rigid-ion Morse (force field) run on ZrSnO4 in P21/c (remark: doubtful: the cell and its end members may not have kept one structure) finished: mixing energy relative to SnO₂ and ZrO₂ in the Pa3̄ structure = -10.24 meV/atom